Task: estimate the DFT (PBEsol) result for tetragonal Al4LiIr5 [P4/mmm].
Answer: elastic stiffness coefficient c33 393.5 GPa, elastic stiffness coefficient c44 124.1 GPa, isotropic Poisson ratio (VRH) 0.263, longitudinal sound velocity v_l (polycrystalline) 5.369 km/s, transverse acoustic velocity v_T in polycrystalline form 3.046 km/s and Debye temperature from elastic constants 428.5 K